r2SCAN ΔSCF on r2SCAN+rVV10 geometries gives a surface Hf atom (bonded to 6 O, and to Cl of the adsorbate; 1.0 Å below the adsorbate-free surface's top heavy atom; one of 2 alike) beside intact adsorbed MoO2Cl2 on HfO2(-111) (monoclinic, clean surface) (surface coverage 0.76 nm⁻²) (remark: its lab check passed, but had no case like this; its calibration, in a metal, may not carry over; less sure for a transition metal in a compound) an E_B(Hf 4f7/2) (adsorbate-free surface E_vac = 0, calibrated to one experimental line) of 21.70 eV.
r2SCAN+rVV10 gives a free-standing (101) film of 2 cation layers cut from tetragonal (P42/nmc) Hf0.5Zr0.5O2 (indexed on a 3.6 × 3.6 × 5.2 Å cell, Hf and Zr in alternate planes, with 4 H2O taken up on each face per 45 Å² cell) (remark: not checked against measurements) a mean metal–ligand bond distance ⟨d⟩ in metal layer 1 numbered from the surface and averaged over the two faces of 2.117 angstrom.
r2SCAN ΔSCF on r2SCAN+rVV10 geometries gives a Mo atom (in Cl4Mo; bonded to 4 Cl, and to N of the surface) of the adsorbed product of the step MoCl5 → MoCl4* + Cl* on clean TiN(100) (surface coverage 0.86 nm⁻²) (remark: its lab check passed, but had no case like this; its calibration, in a metal, may not carry over; the product may have lower forms; about the mean of a spin-split line; less sure for a transition metal in a compound) a Mo 3d5/2 core-level binding energy relative to E_F (calibrated against one experimental peak) of 228.25 eV.
r2SCAN meta-GGA predicts that the hydrogen interstitial (H_i) in the vicinity of the Si(001)–SiO2 interface (structural model 2) (Δz = 0.4 Å into Si from interface 2, 2 Si bonded in the +1 state, 1 Si in the -1 state) (remark: one site in one model; its depth differs with its charge; the same calculation in HSE06 missed its lab check) has a thermodynamic charge-state transition energy (+1/-1) from the top of the silicon valence band of 0.57 eV.
PBEsol + Boltzmann transport with electron-phonon scattering predicts that OsSi [#221] (remark: the same calculation in r2SCAN missed its lab check on Hall coefficients for a constant mean free path) has an ordinary Hall coefficient for ω_cτ ≪ 1 at 295 K (R_H < 0 for electrons) of 1.94 ×10⁻¹⁰ m³/C and a Hall mobility limited by electron-phonon scattering at T = 295 K of 46 cm²/(V s).
RPA+rSE@PBEsol//r2SCAN+rVV10 predicts that MoF6 on bare alpha-Al2O3(0001) (molecular adsorbate, areal density 0.73 nm⁻²) (remark: not checked against measurements; partly dissociated, with a bond stretched by over 18%; at best metastable, as a reacted form is lower in r2SCAN+rVV10; a bond of the surface opens) has an adsorption energy, defined as E(adsorbate/surface) − E(surface) − E(free adsorbate) of -2.02 eV.
rev-vdW-DF2 predicts that Zr3P [#86] has a nearest P–Zr separation of 2.679 angstrom and a shortest Zr-Zr interatomic distance of 2.945 angstrom.
HSE06 hybrid DFT gives a Ru atom occupying a Ti lattice site in cubic perovskite SrTiO3 (remark: less sure for a partly filled d or f shell; a charge may not be stable; the host's gap is unsure) a transition level ε(2+/3+) measured from the VBM of 0.40 eV, a transition level ε(2+/3+) measured down from the CBM of 2.94 eV, a transition level ε(+/2+) measured from the VBM of 0.59 eV and a transition level ε(+/2+) measured down from the CBM of 2.74 eV.
r2SCAN+rVV10//rev-vdW-DF2 predicts that the reaction Mo((CH3)3CN)(N(CH3)2)* → Mo((CH3)3CN)* + N(CH3)2* on Si-terminated hexagonal MoSi2(10-11) (remark: this method puts whole depositions too far uphill) has an energy of reaction with all species adsorbed separately of -0.55 eV.
HSE06 hybrid DFT gives a Ge atom occupying a Se lattice site in 2H-WSe2 a ZPL position for electron capture by a center of charge 0 of 1.03 eV, a Franck–Condon shift for electron capture at charge 0 of 0.33 eV, an avg. phonon energy (e⁻ capture at q = 0) of 22 meV, a lower bound to the Huang-Rhys S factor for electron capture at a centre in charge state 0 of 14.7, a classical barrier for nonradiative electron capture in the 0 charge state of 0.38 eV and a free-to-bound emission peak (radiative electron capture, initial q = 0) of 0.70 eV.
PBE0-D3(BJ) on r2SCAN+rVV10 geometries gives the reaction Si-O + H2O → Si-OH + H-O of one molecule with one Si-O bond in a-Zn2SiO4 (for one 1.62 Å Si–O bond chosen for a low-energy transition state, attacked Si bonded to 4 O, leaving O bonded to 1 Si and 2 Zn at 95° and 142° to that bond) (remark: barely checked against measurements; a learned potential made the glass; other bonds change too; probably about 0.2 eV too low, to judge by coupled cluster on molecules; the search is unsure in glasses with a metal; the attacked bond doesn't fully break; includes a lasting rearrangement of the glass) a reaction barrier measured from the free molecule and the empty glass of -0.21 eV.
r2SCAN with HSE06 band edges gives a Ru atom occupying a Zr lattice site in t-ZrO2 (remark: such peaks were too low in GaN) a free-to-bound emission peak (radiative electron capture, initial q = +1) of 2.24 eV.